Computed values

monoclinic zirconium dioxide (No. 14), Ir-on-Zr substitution (Ir(Zr)), charge 0, spin 1/2, about C1 symmetry, nucleus: Zr with 7 O at 2.05 to 2.26 Å, 3.2 Å from the atom with the most spin by DD-PBE0 on HSE06 geometries (remark: hardly checked against measurements for such a metal; the isotropic part lacks core polarization) => b(⁹¹Zr) (axial hf coupling, A∥ = a + 2b) -1.47 MHz